Calculated properties

PBEsol on HSE06 geometries run on wurtzite GaN (space group P63mc), Ca on Ga's site next to a vacancy of N, charge +1, spin 1/2, about Cs symmetry, nucleus: Ga with 4 N at 1.93 to 1.99 Å, 3.04 Å from the atom with the most spin, mean of 2 alike finished: ⁶⁹Ga nuclear quadrupole coupling eQV_zz/h = 13.0 MHz, spin-up minus spin-down electron count in the atom's Voronoi cell = 0.005 electrons
PBEsol on HSE06 geometries run on β-Ga2O3 (space group C2/m), Be on Ga's site next to Hf on Ga's site, charge +1, spin 1/2, on the Ga site with 4 O at a mean 1.84 Å and the Ga site with 6 O at a mean 2.00 Å, about C1 symmetry, nucleus: Ga with 6 O at 1.92 to 2.11 Å, 2.11 Å from the atom with the most spin finished: ⁶⁹Ga nuclear quadrupole coupling eQV_zz/h = 17.5 MHz, spin-up minus spin-down electron count in the atom's Voronoi cell = -0.006 electrons